Simulation summary

| formula | space group | system | method | density of states within about 0.4 eV of the Fermi level [states/eV per atom] | energy relative to the unstrained cell [meV/atom] | mean in-plane stress, positive in tension [GPa] |
|---|---|---|---|---|---|---|
| Cr5B3 | I4/mcm | +1.5% (001) biaxial strain, out-of-plane dimension fixed | HISS | 0.436 | 9.513 | 11.32 |